Calculated properties

RhCu2Al4 (space group I4/mmm) | HSE06 hybrid DFT | electronic density of states near the Fermi level (within about 0.2 eV): 0.230 states/eV per atom
trigonal HfV₂SSe₅ (space group P3m1) | mBEEF | electronic density of states near the Fermi level (within about 0.2 eV): 0.372 states/eV per atom | DOS spin polarization near EF: 81.07 % | largest local spin magnetic moment μ_spin: 1.569 μB
hexagonal Ti₂Sn (space group P6₃/mmc) | DFT-LDA | electronic density of states near the Fermi level (within about 0.2 eV): 0.595 states/eV per atom
NbPtCu4 (space group F-43m), -0.8% biaxial strain in the (110) plane | HSE06 hybrid DFT | electronic density of states near the Fermi level (within about 0.2 eV): 0.423 states/eV per atom | E_strain: 1.737 meV atom⁻¹ | half-trace of the in-plane stress tensor (compression negative): -2.720 GPa